compound & space group & case & theory & remark & conduction-band effective mass [m₀] \\
\hline
cubic Mg4SiGeSe8 & No. 216 & - & HSE06 & - & 0.09 \\
monoclinic Ga4InP4As & No. 8 & - & r2SCAN & doubtful & 0.10 \\
trigonal Mo2HfO8 & No. 164 & atomically thin sheet, 2 monolayers & LAK & - & 0.71 \\
monoclinic Ga4InBP6 & No. 8 & - & r2SCAN-L & - & 0.22 \\
monoclinic KCs5H4F2 & No. 12 & - & r2SCAN+D3(BJ)-ATM+SOC & doubtful & 0.71 \\
tetragonal AuAgRb2H6 & No. 139 & - & WC & - & 0.77 \\
tetragonal Zr2LaKO6 & No. 121 & - & r2SCAN & - & 3.86 \\
Ga2Ge2O7 & C2/m & - & r2SCAN & - & 0.28 \\
In2Te5(II) & C2/c & - & vdW-DF-cx & - & 0.15 \\
rhombohedral Zn4CdS2Se3 & No. 160 & - & r2SCAN & - & 0.14 \\
monoclinic Ga4In2Te5Se & No. 8 & atomically thin sheet, 1 monolayer & HSE06+D3(BJ) & - & 0.24 \\
monoclinic Ac4Mg4Ge4IBr3 & No. 6 & - & rev-vdW-DF2 & doubtful & 0.52 \\
NaLiCuAs & Ama2 & - & SOGGA & doubtful: the gap is so narrow that the bands may be inverted & 0.32 \\
rhombohedral CaLi4Sb2 & No. 166 & - & PBEsol & - & 0.35 \\
orthorhombic CdMg2Se2Te & No. 36 & - & HLE16 & - & 0.27 \\
triclinic Zn3MgGe2Si2O12 & No. 1 & - & PBEsol & - & 0.36 \\
orthorhombic Sc2S2BrI & No. 25 & - & TASK & doubtful & 1.22 \\
orthorhombic ZnKRbGe & No. 38 & - & HSE06 & - & 0.23 \\
Li2CdGeS4 & Fmm2 & - & BLYP+D3 & - & 0.25 \\
tetragonal RaPo3 & No. 127 & - & BEEF-vdW & - & 0.18 \\
Zn4TeSe3 & I4mm & - & r2SCAN+rVV10 & - & 0.32 \\
monoclinic Bi2Sb2S3Te3 & No. 10 & atomically thin sheet, 1 monolayer & rVV10 & doubtful: the gap is so narrow that the bands may be inverted & 0.14 \\
cubic MoKCs2Cl6 & No. 225 & - & HSE06 & doubtful & 1.87 \\
monoclinic ScLiI4 & No. 12 & atomically thin sheet, 2 monolayers & HSE06+D3 & doubtful & 0.73 \\